First-principles data

TlMn2In2Cl7 (C2/m) was studied in r2SCAN+U+rVV10, where its shortest Mn–Cl bond length equals 2.48 Å, its shortest In–Cl bond length equals 3.06 Å and its shortest Tl–Cl bond length equals 3.48 Å.
Li4BiInO6 (#5) was studied in DFT (r2SCAN), where its shortest Bi–O bond length equals 2.10 Å, its shortest Li–O bond length equals 2.13 Å and its shortest In–O bond length equals 2.17 Å.
La2Cl5 (P21/m) was studied in r2SCAN+rVV10, where its shortest La–Cl bond length equals 2.86 Å.
Ag4AuZn8 (#25) was studied in DFT (r2SCAN), where its shortest Au–Zn bond length equals 2.51 Å, its shortest Zn–Zn bond length equals 2.55 Å and its shortest Ag–Zn bond length equals 2.64 Å.
Within DFT (r2SCAN), FrZn2F6 (P-31m) is found to have a shortest Zn–F bond length of 1.98 Å and a shortest Fr–F bond length of 3.06 Å.
Within DFT (r2SCAN), Ba2PtZn3 (#69) is found to have a shortest Pt–Zn bond length of 2.56 Å, a shortest Ba–Pt bond length of 3.38 Å and a shortest Ba–Zn bond length of 3.42 Å.
Within DFT (r2SCAN), Sc3Zr3FeTe2 (#189) is found to have a shortest Sc–Fe bond length of 2.61 Å and a shortest Zr–Te bond length of 2.99 Å.
Ti4AlCN2 (#194) was studied in DFT (r2SCAN), where its shortest Ti–N bond length equals 2.07 Å, its shortest Ti–C bond length equals 2.13 Å and its shortest Ti–Al bond length equals 2.82 Å.
Hf2FeCo (#123) was studied in DFT (r2SCAN), where its shortest Hf–Fe bond length equals 2.72 Å and its shortest Hf–Co bond length equals 2.74 Å.
Sc2AgIn3 (Pmm2) was studied in DFT (r2SCAN), where its shortest Ag–In bond length equals 2.71 Å, its shortest In–In bond length equals 2.84 Å, its shortest Sc–In bond length equals 3.15 Å and its shortest Sc–Ag bond length equals 3.18 Å.
NiPdPtGa (#216) was studied in DFT (r2SCAN), where its shortest Ni–Pd bond length equals 2.60 Å, its shortest Ni–Pt bond length equals 2.60 Å and its shortest Pd–Ga bond length equals 2.60 Å.
Within r2SCAN+U, CuMo2O7 (#13) is found to have a shortest Mo–O bond length of 1.72 Å and a shortest Cu–O bond length of 1.91 Å.
Within DFT (r2SCAN), CaSn7 (#225) is found to have a shortest Ca–Sn bond length of 3.37 Å and a shortest Sn–Sn bond length of 3.37 Å.
Li2CeCl6 (#163) was studied in r2SCAN+rVV10, where its shortest Li–Cl bond length equals 2.57 Å and its shortest Ce–Cl bond length equals 2.63 Å.
C14H10Br2HgN4S2 (#15) was studied in r2SCAN+rVV10, where its shortest C–H bond length equals 1.08 Å, its shortest C–N bond length equals 1.32 Å, its shortest C–S bond length equals 1.76 Å, its shortest Hg–N bond length equals 2.49 Å and its shortest Hg–Br bond length equals 2.55 Å.
Within r2SCAN+rVV10, Rb2PbBi2 (C2/m) is found to have a shortest Bi–Bi bond length of 3.07 Å, a shortest Pb–Bi bond length of 3.11 Å, a shortest Rb–Bi bond length of 3.67 Å and a shortest Rb–Pb bond length of 3.79 Å.
Within DFT (r2SCAN), La6Au5Zn (#71) is found to have a shortest La–Au bond length of 3.12 Å and a shortest La–Zn bond length of 3.28 Å.
Within DFT (r2SCAN), YGa2 (#74) is found to have a shortest Ga–Ga bond length of 2.55 Å and a shortest Y–Ga bond length of 3.10 Å.
Within DFT (r2SCAN), AgNbO3 (#148) is found to have a shortest Nb–O bond length of 1.90 Å and a shortest Ag–O bond length of 2.40 Å.
C13H11Cl2N (#2) was studied in r2SCAN+rVV10, where its shortest C–H bond length equals 1.08 Å, its shortest C–N bond length equals 1.32 Å, its shortest C–C bond length equals 1.37 Å and its shortest C–Cl bond length equals 1.74 Å.
Cs3SbSe3 (P213) was studied in r2SCAN+rVV10, where its shortest Sb–Se bond length equals 2.57 Å and its shortest Cs–Se bond length equals 3.53 Å.
MgNiCo5O12 (#1) was studied in r2SCAN+U+rVV10, where its shortest Co–O bond length equals 1.83 Å, its shortest Ni–O bond length equals 1.85 Å and its shortest Mg–O bond length equals 2.09 Å.
Co2AuGe4 (R-3m) was studied in DFT (r2SCAN), where its shortest Co–Ge bond length equals 2.38 Å and its shortest Co–Au bond length equals 2.60 Å.
Within r2SCAN+U, La2CoPdO6 (P21/c) is found to have a shortest Pd–O bond length of 2.02 Å, a shortest Co–O bond length of 2.05 Å and a shortest La–O bond length of 2.40 Å.
Within DFT (r2SCAN), Zr3Ag2Ga4 (C2/m) is found to have a shortest Ga–Ga bond length of 2.53 Å, a shortest Ag–Ga bond length of 2.54 Å and a shortest Zr–Ga bond length of 2.90 Å.
Within DFT (r2SCAN), Cu3Ga (Imm2) is found to have a shortest Cu–Cu bond length of 2.54 Å and a shortest Cu–Ga bond length of 2.54 Å.
Within r2SCAN+rVV10, Ca2Al(OH)6Br·2H2O (#2) is found to have a shortest O–H bond length of 0.96 Å, a shortest Al–O bond length of 1.90 Å, a shortest Ca–O bond length of 2.34 Å and a shortest H–Br bond length of 2.41 Å.
Within DFT (r2SCAN), NbSb2 (#140) is found to have a shortest Sb–Sb bond length of 2.88 Å and a shortest Nb–Sb bond length of 2.95 Å.
Within DFT (r2SCAN), YNiSn2 (#63) is found to have a shortest Ni–Sn bond length of 2.43 Å and a shortest Y–Sn bond length of 3.29 Å.
Within DFT (r2SCAN), CaZr2Ni9 (R-3m) is found to have a shortest Ni–Ni bond length of 2.40 Å, a shortest Zr–Ni bond length of 2.75 Å and a shortest Ca–Ni bond length of 2.81 Å.
KVO(PO4) (#19) was studied in r2SCAN+U, where its shortest P–O bond length equals 1.52 Å, its shortest V–O bond length equals 1.59 Å and its shortest K–O bond length equals 2.69 Å.
Ba8SrPt4 (C2/m) was studied in DFT (r2SCAN), where its shortest Ba–Pt bond length equals 3.13 Å and its shortest Sr–Sr bond length equals 4.60 Å.